First-principles data

compound & space group & system & functional & electron affinity [eV] \\
\hline
ordered Zr$_{0.5}$Ti$_{0.5}$O$_{2}$ & I-4m2 & (100) surface, 9.7 Å film & GGA-PBE & 4.14 \\
ordered In$_{0.2}$Ga$_{0.8}$As & I-4 & (100) surface, 9.1 Å film & DFT-LDA & 4.24 \\